Crystal, Case, Functional, Remark, Result
amorphous gallium-zinc oxide (2:1 Ga:Zn), "Ga atom (bonded to 4 O; to 5 O without the defect; 2.59 Å from the defect) at an O vacancy (charge +2; the missing O was bonded to 3 Ga; nearest metals Ga at 2.1 Å, Ga at 2.1 Å, Ga at 2.6 Å, Ga at 2.8 Å and Zn at 2.9 Å)", HSE06 on r²SCAN geometries, such values missed their lab check; a learned potential made the glass, ⁷¹Ga NMR quadrupolar coupling parameter C_Q 14.7 MHz
amorphous gallium-zinc oxide (5:1 Ga:Zn), "Ga atom (bonded to 4 O; 3.16 Å from the defect) at an O vacancy (charge 0; the missing O was bonded to 2 Ga and 1 Zn; nearest metals Ga at 1.6 Å, Ga at 1.6 Å, Zn at 2.3 Å, Ga at 2.9 Å and Ga at 3.2 Å)", r2SCAN meta-GGA, such values missed their lab check; a learned potential made the glass, ⁷¹Ga NMR quadrupolar coupling parameter C_Q -11.0 MHz; asymmetry η_Q of the quadrupole coupling tensor 0.58
non-crystalline Ga₂O₃, "Ga atom (bonded to 4 O; 2.79 Å from the defect) at interstitial H (charge +1; as a hydroxyl; nearest metals Ga at 2.5 Å, Ga at 2.5 Å, Ga at 2.8 Å, Ga at 2.9 Å and Ga at 3.2 Å)", HSE06 on r²SCAN geometries, such values missed their lab check; a learned potential made the glass; includes a lasting rearrangement of the glass, ⁷¹Ga NMR quadrupolar coupling parameter C_Q -22.0 MHz
amorphous gallium-zinc oxide (1:1 Ga:Zn), "Ga atom (bonded to 4 O; 3.21 Å from the defect) at an O vacancy holding two H (charge +2; as one H on metal and a hydroxyl; the missing O was bonded to 2 Ga and 1 Zn; nearest metals Ga at 1.7 Å, Ga at 1.9 Å, Zn at 2.3 Å, Zn at 2.7 Å and Ga at 3.4 Å)", r2SCAN meta-GGA, such values missed their lab check; a learned potential made the glass, ⁷¹Ga NMR quadrupolar coupling parameter C_Q 10.4 MHz; asymmetry η_Q of the quadrupole coupling tensor 0.53